{"compound": "KAgBr₂", "space_group": "No. 164", "system": "+1.5% biaxial strain in the (0001) plane, other dimensions held", "method": "GGA-PBEsol", "calculated band-gap energy [eV]": 2.08}
{"compound": "Hf₄ZrC₂N₃", "space_group": "No. 44", "method": "RPBE", "calculated band-gap energy [eV]": 0.00}
{"compound": "boron nitride", "space_group": "No. 216", "system": "-2.4% biaxial strain in the (001) plane", "method": "HSEsol", "calculated band-gap energy [eV]": 5.41, "measured": "unstrained BN (cubic, F-43m): band gap = 6.4 eV"}
{"compound": "SnAl₂HfO₆", "space_group": "No. 123", "method": "mBJ", "calculated band-gap energy [eV]": 2.43}
{"compound": "In2Ga3P2As3", "space_group": "Imm2", "system": "at 2 GPa", "method": "DFT-LDA", "calculated band-gap energy [eV]": 0.39}
{"compound": "GaIn2PAs2", "space_group": "I-4m2", "method": "r2SCAN+rVV10", "calculated band-gap energy [eV]": 0.26}
{"compound": "ScHg2SbO6", "space_group": "Fm-3m", "system": "on the lattice of ScCd2SbO6", "method": "GGA-PBE", "calculated band-gap energy [eV]": 0.00}
{"compound": "RhCuAl2", "space_group": "Fm-3m", "system": "+3.38% shear strain between [001] and [110]", "method": "GGA-PBE", "calculated band-gap energy [eV]": 0.00}